Compound	Symmetry	Theory	Cell volume per atom [Å³ per atom]
CsNa2AgO2	Fmmm	r²SCAN	18.9
Ba2SmCu3O6	P4/mmm	r²SCAN	14.9
VSn	I4/mmm	PET-OMat-S (machine-learned potential)	19.5
TiVMo2N4	P3m1	r²SCAN	9.6
CrIr3	P63/mmc	r²SCAN	13.7
Mg2Zn4Se4TeS	Cm	MACE-MPA-0 (machine-learned potential)	25.2
BaHg2Ga3	P6/mmm	PBEsol	23.4
RuCo2Ni2	C2/m	SevenNet-0 (machine-learned potential)	11.5